DFT results

Crystal & System & Functional & Remark & Electronic energy of the triplet relative to the singlet [eV] \\
\hline
gaseous Rh(O2CH)2⁺ & singlet, cation of: bis(formato)rhodium & B2GP-PLYP-D3(BJ)//ωB97X-D3(BJ) & a ground state's spin is unsure & 0.01 \\
gaseous MoCp(CO)2⁻ & singlet, anion of: dicarbonyl(cyclopentadienyl)molybdenum & PBE0-D3(BJ)//ωB97X-D3(BJ) & - & 0.14 \\
gaseous HfCp(OMe) & name: (cyclopentadienyl)(methoxo)hafnium & ωB97M-V//ωB97X-D3(BJ) & spin-contaminated & 0.38 \\
gaseous Mo(NtBu)2Cl⁻ & singlet, anion of: bis(tert-butylimido)chloromolybdenum & PBE0-D3(BJ)//ωB97X-D3(BJ) & - & 0.11 \\
gaseous Mo(C4H6)(CO) & name: (butadiene)(carbonyl)molybdenum & r2SCAN-D4//ωB97X-D3(BJ) & - & 0.23 \\
gaseous PdF3⁺ & singlet, cation of: palladium trifluoride & B2GP-PLYP-D3(BJ)//ωB97X-D3(BJ) & a ground state's spin is unsure & 0.34 \\
gaseous IrMe2⁻ & singlet, anion of: dimethyliridium & PBE0-D3(BJ)//ωB97X-D3(BJ) & a ground state's spin is unsure & 0.32 \\
gaseous TeOBr⁻ & singlet, anion of: bromooxotellurium & ωB97M-V//ωB97X-D3(BJ) & a ground state's spin is unsure & 0.07 \\
gaseous OsOF3⁻ & singlet, anion of: trifluorooxoosmium & B2GP-PLYP-D3(BJ)//ωB97X-D3(BJ) & - & 0.55 \\
gaseous ZrCl(OH)2⁻ & singlet, anion of: chlorodihydroxozirconium & ωB97M-V//ωB97X-D3(BJ) & - & 0.53 \\
gaseous MoCp2(OH)⁺ & singlet, cation of: bis(cyclopentadienyl)(hydroxo)molybdenum & ωB97M-V//ωB97X-D3(BJ) & - & 0.42 \\
gaseous Ta(NMe2)2⁺ & singlet, cation of: bis(dimethylamido)tantalum & PBE0-D3(BJ)//ωB97X-D3(BJ) & a ground state's spin is unsure & -0.03 \\
gaseous IrCl2(OH) & name: dichloro(hydroxo)iridium & B2GP-PLYP-D3(BJ)//ωB97X-D3(BJ) & a ground state's spin is unsure & 0.21 \\
gaseous Hf(EtCp)(NMe2)2⁻ & singlet, anion of: bis(dimethylamido)(ethylcyclopentadienyl)hafnium & B2GP-PLYP-D3(BJ)//ωB97X-D3(BJ) & more diffuse functions might bind the anion more & 0.57 \\
gaseous Ti(OtBu)3⁻ & singlet, anion of: tris(tert-butoxo)titanium & B2GP-PLYP-D3(BJ)//ωB97X-D3(BJ) & - & 0.33 \\
gaseous MoO2(OiPr)⁻ & singlet, anion of: isopropoxodioxomolybdenum & ωB97M-V//ωB97X-D3(BJ) & - & 0.27 \\